First-principles data

| Compound | Space group | System | Method | Remark | Result |
|---|---|---|---|---|---|
| barium bismuthate (BaBiO3) | R3, no. 146 | Ge at the Bi position (site 2 of 2), 1 out of 8 | GGA-PBEsol | - | net spin magnetization integrated over the cell 1 μB; maximum site-projected spin moment 0.126 μB |
| SrBPO5 | P3121 | neutral H interstitial, 24-atom cell | r²SCAN | - | net spin magnetization integrated over the cell 1 μB |
| α-PbO2-type GeO2 | Pbcn | Cu substituting for Ge, 1 in 8 | GGA-PBEsol | - | net spin magnetization integrated over the cell 1 μB; maximum site-projected spin moment 0.491 μB |
| manganese carbodiimide (MnCN2) | R-3m, no. 166 | P at the N position, 1 out of 16 | OFR2 | - | net spin magnetization integrated over the cell 0.000 μB; maximum site-projected spin moment 4.390 μB |
| HgMg2S4Zn | P3m1, no. 156 | neutral F interstitial, 32-atom supercell | PBEsol+D3 | doubtful | net spin magnetization integrated over the cell 0.000 μB; maximum site-projected spin moment 0.000 μB |
| cadmium diarsenide (CdAs2) | I4122, no. 98 | Ta at the Cd position, 1 out of 8 | TASK | - | net spin magnetization integrated over the cell 1 μB; maximum site-projected spin moment 0.783 μB |
| BaCaS3Zn | Cmcm, no. 63 | neutral Ca interstitial, 36-atom supercell | HSE | doubtful | net spin magnetization integrated over the cell 0.250 μB; maximum site-projected spin moment 0.025 μB |
| Cs4FeO3 | P-1, no. 2 | Au at the Fe position, 1 out of 4 | r²SCAN | - | net spin magnetization integrated over the cell 11 μB; maximum site-projected spin moment 3.267 μB |
| MnNi3Zn2 | P-3m1, no. 164 | Al at the Ni position (next to 1 Mn and 7 Zn), 1 out of 18 | SOGGA | doubtful | net spin magnetization integrated over the cell 25.28 μB |
| Cl6MgMn2 | C2/m, no. 12 | neutral vacant Mn site, 36-atom supercell | r²SCAN | not the ground state | net spin magnetization integrated over the cell 33 μB; maximum site-projected spin moment 4.551 μB |
| Ba2O5W | Pnma, no. 62 | Sb at the W position, 1 out of 4 | vdW-DF2 | - | net spin magnetization integrated over the cell 1.008 μB; maximum site-projected spin moment 0.145 μB |
| gallium phosphide (GaP) | - | Mo at the Ga position, 1 out of 16 | TASK | - | net spin magnetization integrated over the cell 1 μB; maximum site-projected spin moment 0.814 μB |